First-principles data

Formula	System	Theory	Remark	Electron affinity [eV]
InS	two-dimensional structure, uniaxial strain of -0.75% in the sheet plane, transverse to the shortest primitive vector	PBEsol	-	4.4
WSeS	two-dimensional structure	LAK	doubtful	3.5
MoTe₂	two-dimensional structure	PBE	-	3.7
Sb₂Se₂Te	two-dimensional structure, in-plane ε_xx = ε_yy = +3%	LDA	doubtful	5.3
HfSe2	sheet	HSEsol	-	4.8
Bi₃GaTe₆	two-dimensional structure	PBEsol	-	4.9
BiSb₃S₆	two-dimensional structure, in-plane ε_xx = ε_yy = +1.6%	LDA	-	5.5
Bi₂Sb₂Te₃Se₃	two-dimensional structure, in-plane ε_xx = ε_yy = -1.6%	r²SCAN+D3(BJ)	-	4.6